Computed values

Formula; Case; Theory; Remark; ħω_eff, charge state q = +1, along the +1/0 configuration coordinate [meV]; ħω_eff, charge state q = 0, along the +1/0 configuration coordinate [meV]
Ge; (Bi_Ge + P_Ge) complex, spin state with total moment 1 μB for defect charge +1 and 0 μB for defect charge 0; DD-r²SCAN; "one charge is never the lowest (negative U); it has rearranged away from the named sites; one vibration describes it poorly; such values missed their lab check"; 15; 14